Simulation summary

[DFT-r2SCAN] CaMnSe2 (R-3m): average on-site force constant of Ca = 81 N/m, average on-site force constant of Mn = 46 N/m, average on-site force constant of Se = 84 N/m
[r2SCAN+rVV10] Br5IRb6 (C2/m, no. 12): average on-site force constant of Rb = 29 N/m, average on-site force constant of I = 33 N/m, average on-site force constant of Br = 27 N/m